Simulation summary

When a neutral interstitial carbon atom in Bi$_{2}$SrZn [I4/mmm] (32-atom supercell) is calculated with HSE03, the DOS near E$_{F}$ (about ±0.4 eV) is 0.205 states/eV per atom.

We ran HSE03 on a (010)-oriented surface of InMgNi [Pnma] (10.7 Å thick film) and found that its DOS near E$_{F}$ (about ±0.2 eV) is 0.424 states/eV per atom.

We ran r2SCAN on SrRh6SiAs3 [P-6m2] and found that its cell parameter a is 7.190 Å and its lattice constant c is 3.803 Å.

We ran r2SCAN on O substituting for N (site 2 of 2) in Ta2N [P-31m] (11.1% O) and found that its DOS near E$_{F}$ (about ±0.4 eV) is 0.389 states/eV per atom.

When the (10-11) surface of Pt3Zn2 [R-3m] (4.8 Å film) is calculated with HSE06, the DOS near E$_{F}$ (about ±0.2 eV) is 0.483 states/eV per atom.

We ran SG4 on layered perovskite distrontium ruthenate and found that its DOS near E$_{F}$ (about ±0.4 eV) is 0.472 states/eV per atom.

We ran WC on substitutional boron on the carbon site (site 2 of 2) in CSi$_{7}$ [Cm] (1 in every 4 substituted) and found that its DOS near E$_{F}$ (about ±0.4 eV) is 0.105 states/eV per atom.

We ran HSE06 on substitutional vanadium on the titanium site in BNi$_{2}$Rh$_{4}$Ti$_{2}$ [I4/mmm] (1 in every 8 substituted) and found that its DOS near E$_{F}$ (about ±0.4 eV) is 0.410 states/eV per atom.

When a (010)-oriented surface of FeSiU [Pnma] (5.8 Å thick film) is calculated with LDA, the electron work function is 4.2 eV.

When a (010)-oriented surface of Cd$_{3}$K$_{2}$P$_{4}$Sn [Cm] (6.4 Å thick film) is calculated with BEEF-vdW (remark: doubtful: it includes the strain energy of another functional's geometry), the γ$_{surf}$ is 0.5 J/m2.

We ran optB88-vdW on a (110)-oriented surface of CHf$_{4}$N [I4$_{1}$md] (8.0 Å thick film) and found that its DOS near E$_{F}$ (about ±0.2 eV) is 0.729 states/eV per atom.

When substitutional molybdenum on the ruthenium site in AlCuRu [F$\bar{4}$3m] (6.25% Mo-doped) is calculated with r2SCAN, the largest atomic spin magnetic moment is 1.096 μB.

We ran r2SCAN on substitutional tungsten in diamond-cubic germanium (1 in every 54 substituted) (remark: doubtful: a missing or small moment may come from starting with too little spin, or none) and found that its calculated E$_{LUMO}$ − E$_{HOMO}$ is 0.000 eV.

We ran HSE06 on a (010)-oriented surface of Ge$_{2}$Pd$_{2}$Pt [Cmc2$_{1}$] (13.6 Å thick film) and found that its DOS near E$_{F}$ (about ±0.2 eV) is 0.180 states/eV per atom.

We ran PET-OMat-S (machine-learned potential) on As$_{3}$Fe$_{2}$Zr$_{4}$ [Amm2] and found that its elastic Debye temperature θ$_{D}$ is 401.7 K.

We ran HSE06 on a neutral La vacancy in La3TlC [Pm-3m] (35-atom cell) and found that its DOS near E$_{F}$ (about ±0.4 eV) is 0.558 states/eV per atom.

We ran HISS on Bi$_{2}$CoLa$_{4}$ [I4/mmm] and found that its calculated electronic band gap is 0.0 eV.

When Hf substituting for Pt (site 2 of 2) in VPt3Te8 [P-3m1] (1 in 9) is calculated with HSE06+D3(BJ), the net spin magnetization integrated over the cell is 5.25 μB and the largest atomic spin magnetic moment is 2.078 μB.

When a (100)-oriented surface of Al$_{2}$GaInP$_{4}$ [I$\bar{4}$2m] (13.9 Å thick film) is calculated with r2SCAN+rVV10, the γ$_{surf}$ is 1.4 J/m2.

We ran PBEsol on Au$_{2}$Ni$_{3}$PdZn$_{2}$ [Fmmm] and found that its bulk modulus K is 182 GPa.

When ZnTaNbN4 [Imma] is calculated with PBEsol, the average bond length from Nb to its 6 closest atoms is 2.089 Å.

When C$_{4}$Ga$_{3}$O$_{4}$ScY$_{4}$ [Pm] is calculated with r2SCAN, the volume is 14 A^3/atom.

We ran HSE06 on a neutral O vacancy in Ba2HfFeO6 [Fm-3m] (30-atom cell) and found that its DOS near E$_{F}$ (about ±0.4 eV) is 0.094 states/eV per atom, its DOS spin polarization near E$_{F}$ is 98.59 %, its net spin magnetization integrated over the cell is 14 μB and its largest atomic spin magnetic moment is 4.065 μB.

When neutral antisite nickel on the iron sublattice in Fe$_{2}$Ir$_{9}$Ni [P4/mmm] (48-atom supercell) is calculated with r2SCAN+rVV10, the DOS near E$_{F}$ (about ±0.4 eV) is 1.028 states/eV per atom, the DOS spin polarization near E$_{F}$ is 8.62 %, the net spin magnetization integrated over the cell is 33.95 μB and the largest atomic spin magnetic moment is 3.179 μB.